At the ωB97M-V/SMD//B3LYP-D4 level, silicon–hydrogen bond hydrolysis in Si(OH)F₂-H by liquid water (associative route in pure H₂O, 3 explicit waters in addition to the reactants) (remark: this method missed its lab check) shows a gas-phase electronic part of the Gibbs energy barrier at 25 °C of 77.1 kJ/mol, a continuum solvation part of the Gibbs energy barrier at 25 °C of -36.2 kJ/mol, a zero-point part of the Gibbs energy barrier at 25 °C of -2.5 kJ/mol, a thermal enthalpy part of the Gibbs energy barrier at 25 °C of -0.5 kJ/mol and an entropic (-TΔS) part of the Gibbs energy barrier at 25 °C of 39.5 kJ/mol.

According to r2SCAN, carbon incorporated on the oxygen sublattice in corundum (Al₂O₃) has a Bader charge of the C atom (defect charge +4) of 1.11 e, a Bader charge of the C atom (defect charge 0) of -1.74 e, a Bader charge of the C atom (defect charge -1) of -2.38 e and a Bader charge of the C atom (defect charge -2) of -3.04 e.

At the a collision-limit estimate on ωB97M-V//PBE0-D3(BJ) level, the gas-phase reaction BCl2(NHtBu) → BCl2 + NHtBu (remark: not checked against measurements) shows a log10 of an upper bound on the high-pressure rate constant in s⁻¹ (200 °C) of -40.4, a log10 of an upper bound on the high-pressure rate constant in s⁻¹ (300 °C) of -29.8 and a log10 of an upper bound on the high-pressure rate constant in s⁻¹ (400 °C) of -22.4.

At the r2SCAN+rVV10//rev-vdW-DF2 level, bromine transfer from adsorbed CH₃Br to the Si-terminated (10-11) surface of hexagonal MoSi₂ to form adsorbed CH₃ (remark: not checked against measurements; the surface itself rearranges) shows a reaction energy (each species adsorbed separately) of -2.12 eV.

At the PBE0-D3(BJ) level, the gas-phase reaction ZnCl(NC4H8) → ZnCl + NC4H8 (NC4H8: pyrrolidino) (remark: not checked against measurements) shows a bond dissociation enthalpy at 298 K of 254.9 kJ/mol and a reaction entropy at 298 K and 1 bar of 162 J/(mol K).

According to r2SCAN, Ta on Si's site in WSi2 (I4/mmm) (remark: not checked against measurements; may not be converged with the cell's size) has a solution energy (against bulk Ta and bulk Si) of 2.58 eV.

According to PBEsol, tetragonal (P42/nmc) ZrO2 with Sr on 3.12% of the cation sites and compensating vacancies on 1.56% of the O sites (clamped to the polar phase's (111) plane at -3% biaxial strain, in its own lowest orientation, one quasi-random Zr31SrO63 cell) (remark: not checked against measurements; the tetragonal cell is distorted, and is tetragonal only on average) has a shortest edge of the pseudocubic cell of 5.125 Å, a middle edge of the pseudocubic cell of 5.130 Å and a longest edge of the pseudocubic cell of 5.265 Å.

At the r2SCAN ΔSCF on r2SCAN+rVV10 geometries level, a surface Ti atom (bonded to 8 Si, and to F of the adsorbate; 0.1 Å above the adsorbate-free surface's top heavy atom) beside reacted WF6 (split into F4W (on Si and Ti), F (on Si and Ti) and F (on Ti)) on bare C54-TiSi2(001) (coverage 0.64 per nm²) (remark: its lab check passed, but had no case like this; the thin slab distorts; the surface is metastable, as it has a lower form; other products may be lower) shows a core-level Ti 2p3/2 binding-energy shift (relative to the substrate's own line) of 0.81 eV, an initial-state part of the Ti 2p3/2 shift (relative to the substrate's own line) of 1.08 eV and a final-state (screening) part of the Ti 2p3/2 shift (relative to the substrate's own line) of -0.27 eV.

At the PBEsol level, the band of the antisymmetric C-H stretch of CH3 bonded to O (the lower in wavenumber of 2 such; 2 modes per cell) at the reacting site after the step Si-H* + Si(nPr)(OMe)3 → Si-Si(nPr)(OMe)2* + MeOH on H-saturated Si(100)-2×1 (two H per dimer, one on each Si) (cell area 1.2 nm²) (remark: not checked against measurements; the product may have lower forms; rough, from few k-points) shows an infrared intensity (per cell, summed over both in-plane directions) of 98 km/mol.

According to scalar-relativistic r2SCAN, an isolated pair of neutral Ne and Tl atoms (lowest electronic state found) has a highest occupied orbital energy (2 Å apart) of -2.71 eV, a highest occupied orbital energy (2.2 Å apart) of -2.75 eV, a highest occupied orbital energy (2.4 Å apart) of -2.79 eV, a highest occupied orbital energy (2.6 Å apart) of -2.82 eV, a highest occupied orbital energy (2.8 Å apart) of -2.85 eV and a highest occupied orbital energy (3 Å apart) of -2.87 eV.

According to PBEsol on r2SCAN+rVV10 geometries, a free-standing (001) slab of monoclinic (P21/c) HfO₂ with 6 cation layers (26 Å² surface cell with 1 O chemisorbed on each side of the slab in a peroxide configuration) (remark: not checked against measurements) has a surface energy (mean of both faces, relative to the crystal and free O2 at 0 K) of 1.68 J/m2, an energy relative to the bulk monoclinic (P21/c) phase and free O2 at 0 K of 460.4 meV per cation, an energy change from the bare film (per O added as a peroxide, taking up O2, negative if favorable) of -0.034 eV and a magnitude of the difference between its faces' vacuum levels of 0.00 eV.

At the scalar-relativistic ωB97M-V level, an isolated Na⁰–Au⁰ atom pair (lowest potential curve found, separated-atom asymptote set to zero) (remark: not checked against measurements) shows an interaction energy (0.25 Å apart) of 8281.4 eV, an interaction energy (0.3 Å apart) of 5301.8 eV, an interaction energy (0.35 Å apart) of 3566.8 eV, an interaction energy (0.4 Å apart) of 2496.0 eV, an interaction energy (0.45 Å apart) of 1790.1 eV and an interaction energy (0.5 Å apart) of 1303.9 eV.

According to B2GP-PLYP-D3(BJ)//ωB97X-D3(BJ), the gas-phase dissociative ionization e⁻ + Si(OH)2(OMe) → Si(OH)(OMe) + OH⁺ + 2 e⁻ (remark: not checked against measurements) has a thermochemical threshold energy at 0 K of 16.33 eV.

According to HISS, oxygen vacancy in amorphous In–Zn–O (In:Zn = 1:2) (remark: a learned potential made the glass; not checked against measurements; some of its traps are shallow in r2SCAN, and may ionise in a larger cell) has a standard deviation over samples of the transition level (+2/0, between each charge's most stable site) of 0.15 eV.

At the HSE06 (relaxed in HSE06) level, O-vacancy defect in a-In-Ga-Zn-O of metal composition In:Ga:Zn = 1:2:1 (atomic) (number of atoms: 171, sample index: 6, Fermi level: CBM, reference: ½O₂) (remark: a learned potential made the glass; not checked against measurements) shows a lowest formation energy plus long-range migration barrier (charge +2) of 3.80 eV.

At the ωB97M-V//ωB97X-D3(BJ) level, the dissociative attachment process e + RhFCl₂ → Cl⁻ + RhFCl in the gas phase (remark: not checked against measurements) shows a thermochemical threshold energy at 0 K of -1.71 eV.